Computed values

Formula  Space group  Case  Functional  Remark  Result  experiment
BaSn3O4  P-62c  interstitial Fe  the study of a defect in HSE06 (with r2SCAN's lattice and size correction)  -  depth of the defect donor level from the conduction band edge (HSE06 hybrid functional) 0.60 eV; EA − E_VBM of the defect (HSE06) 2.37 eV; ionisation energy of the defect's deepest level with respect to the nearer band edge (HSE06) 0.60 eV  -
Y2Si  Pnma  -  DFT-r2SCAN  -  formation energy -0.64 eV atom⁻¹  -
TlNbTi2  P4/mmm  (001) slab  DFT-r2SCAN  on the Ti side of (001), with the saddle 0.71 eV below the gas  r²SCAN barrier height Eb for dissociative chemisorption of gaseous H2O 0.00 eV  -
PtTe2 (platinum ditelluride)  P-3m1  -  optB86b-vdW  -  formation energy -0.38 eV atom⁻¹  formation enthalpy -14 kcal/mol (298 K)
BiAuAs  P213  -  DFT-r2SCAN  -  formation energy 0.01 eV atom⁻¹  -
zircon-type scandium arsenate  I41/amd  -  a search for surface states (r2SCAN)  -  calculated extent of unoccupied surface states into the band gap 0.08 eV; calculated energy by which filled surface states extend into the bandgap 0.36 eV; calculated total extent of surface states into the band gap 0.44 eV  -
MoHfC2  R3m  temperature: 1600  PET-MAD  -  thermal expansion anisotropy (α_max − α_min along the cell axes) from 300 K to 1600 K in MD with a universal potential 0.5 ppm/K  -
Ga5AgS8  P-42m  -  DFT-HSE06  -  calculated minimum direct energy gap 2.58 eV; calculated E_gap with SO coupling 2.32 eV; density 3.82 g/cm3; signed distance to the hull of all other phases (positive above) 5 meV atom⁻¹  -